DFT results

Formula & Symmetry & System & Method & Remark & Result \\
\hline
CdMgTeS & #8 & - & GLLB-SC & doubtful & directionally averaged hole effective mass (harmonic mean) 0.664 mₑ \\
Sc2AsPS8 & P1 & - & r²SCAN+D3(BJ) & - & directionally averaged hole effective mass (harmonic mean) 1.390 mₑ; mixing enthalpy with respect to P-1 ScPS4 and P-1 ScAsS4 2.459 meV per atom \\
ZrBr2I2 & #15 & - & rev-vdW-DF2 & - & directionally averaged hole effective mass (harmonic mean) 0.674 mₑ \\
CdSr2TeO6 & #12 & - & mBEEF & doubtful & directionally averaged hole effective mass (harmonic mean) 2.445 mₑ \\
PtSn2ZrSe8 & #5 & two-dimensional crystal, 2-layer stack & r2SCAN & - & directionally averaged hole effective mass (harmonic mean) 0.645 mₑ \\
cadmium chloride & #166 & two-dimensional crystal, 1-layer-thick film & rev-vdW-DF2 & doubtful & directionally averaged hole effective mass (harmonic mean) 1.085 mₑ \\
Zn2Cd3S3Te2 & #8 & - & AM05 & doubtful & directionally averaged hole effective mass (harmonic mean) 0.249 mₑ \\
CoAgRb2Cl6 & #164 & - & PBEsol+U & doubtful & directionally averaged hole effective mass (harmonic mean) 3.295 mₑ \\
NiSrTeO6 & #149 & - & PBEsol & - & directionally averaged hole effective mass (harmonic mean) 3.232 mₑ; G_VRH 50.98 GPa; Young's modulus E in the Hill approximation 132.0 GPa; second-order elastic constant C11 226.0 GPa; second-order elastic constant C12 96.56 GPa \\
OsCs2O4 & #121 & - & LDA & doubtful & directionally averaged hole effective mass (harmonic mean) 6.957 mₑ \\
SnCs2Cl3Br & #107 & - & PBEsol+D3 & - & directionally averaged hole effective mass (harmonic mean) 0.225 mₑ \\
RhSeI & #11 & - & LDA & doubtful: it relaxed to a cell whose proportions differ from the given one's by over 8% & directionally averaged hole effective mass (harmonic mean) 0.837 mₑ \\
SiGeC4N8 & #215 & - & MS0 & doubtful & directionally averaged hole effective mass (harmonic mean) 1.062 mₑ \\
calcium pyrovanadate & #12 & - & PBEsol & doubtful & directionally averaged hole effective mass (harmonic mean) 3.855 mₑ \\
ZrPt2S2Se4 & Cm & sheet, 1 layer & rVV10 & - & directionally averaged hole effective mass (harmonic mean) 0.837 mₑ \\
Cd4SeTe2S & #6 & - & r2SCAN & - & directionally averaged hole effective mass (harmonic mean) 0.215 mₑ; G_VRH 14.85 GPa; Young's modulus E in the Hill approximation 40.26 GPa; mixing enthalpy with respect to Amm2 Cd4SeTe3 and Amm2 Cd4SeS3 26.23 meV per atom; VRH Poisson's ratio 0.355; polycrystalline longitudinal elastic wave velocity v_l 3.485 km s⁻¹ \\
Cs4N6BrCl & #65 & - & HSE06 & doubtful & directionally averaged hole effective mass (harmonic mean) 3.529 mₑ \\
CrSc2F8 & #12 & - & PBEsol & doubtful & directionally averaged hole effective mass (harmonic mean) 3.188 mₑ \\
InGa3As2Sb2 & Cm & - & HSE06 & doubtful: the gap is so narrow that the bands may be inverted & directionally averaged hole effective mass (harmonic mean) 0.081 mₑ \\
BiVLu2O8 & #82 & - & r2SCAN & doubtful & directionally averaged hole effective mass (harmonic mean) 2.682 mₑ \\
CdCaPH & #186 & - & r²SCAN+D3(BJ)-ATM & - & directionally averaged hole effective mass (harmonic mean) 0.657 mₑ \\
Li3Al2GaS6 & Cm & - & LDA & doubtful & directionally averaged hole effective mass (harmonic mean) 0.595 mₑ \\
InLu3S6 & #148 & - & PBEsol & - & directionally averaged hole effective mass (harmonic mean) 1.644 mₑ \\
SnLiBr3 & #36 & - & rev-vdW-DF2 & - & directionally averaged hole effective mass (harmonic mean) 2.265 mₑ \\